DFT results

m-Hf0.5Zr0.5O2 (110) slab in vacuum (P21/c, 8 cation layers), Hf and Zr in alternate planes, at +1.5% biaxial strain, bare; HSE06 on r²SCAN+rVV10 geometries (remark: not checked against measurements); specific surface energy (mean of both faces, relative to the equally strained crystal) 1.40 J/m²; energy with respect to strain-free monoclinic bulk (P21/c) 441.6 meV per cation; ΔE_bulk of the parent crystal at the same strain vs. the strain-free m-phase (P21/c) 12.6 meV per cation; magnitude of the vacuum potential step across the slab 0.02 eV